Simulation summary

r²SCAN predicts that a neutral nitrogen vacancy defect (site 1 of 3) in NbLaSr2N4 (space group No. 31) (32-atom simulation cell) has a calculated largest energy gap near the Fermi level of 0.840 eV and a calculated E_gap (HOMO-LUMO) of 0.220 eV.

BEEF-vdW predicts that the CeYbSe3(100) surface (space group No. 63) (6.0 Å thick film) (remark: doubtful: it includes the strain energy of another functional's geometry) has a surface energy of 0.7 J m⁻².

PET-OMat-S (machine-learned potential) gives PdTa3 (space group No. 65) an average volume per atom of 17 Å³/atom.

HISS predicts that Cu2Ti (space group No. 63) has a density of states within about 0.4 eV of the Fermi energy of 0.273 states/eV per atom.

PBEsol predicts that the FeMn(11-20) surface (space group No. 187) (4.9 Å thick film) (remark: doubtful) has a total magnetic moment per atom of 0.3 μB per atom.

HSE06 predicts that a neutral Ca interstitial in Ca3Mg4 (space group P63/m) (28-atom cell) has a density of states within about 0.4 eV of the Fermi energy of 0.608 states/eV per atom.

PET-OMat-S (machine-learned potential) predicts that a substitutional germanium impurity at the gallium site in GaCo7 (space group No. 225) (1-in-4 replacement) has a substitution energy E_sub of 0.0 eV.

r²SCAN predicts that a neutral lead vacancy defect in Pb2RbBr5 (space group No. 140) (32-atom supercell, referenced to the pure elements) has an E_f of 4.2 eV.

BEEF-vdW predicts that a neutral copper vacancy defect (site 3 of 5) in Cu11NiPt4 (space group No. 69) (32-atom simulation cell) has a density of states within about 0.4 eV of the Fermi energy of 0.638 states/eV per atom.

SOGGA gives neutral interstitial cadmium in Cd2EuSb2 (space group No. 164) (30-atom supercell, referenced to the pure elements) (remark: doubtful: it includes the strain energy of another functional's geometry) an E_f of 1.1 eV.

HSE06+D3 gives a 2D form of magnesium iodide (space group No. 156) (number of layers: 2) an electron effective mass of 0.38 m0.

rVV10 gives a 2D form of Mo3Nb2S7Se3 (space group No. 8) (number of layers: 2) a cleaving energy of 0.5 J m⁻².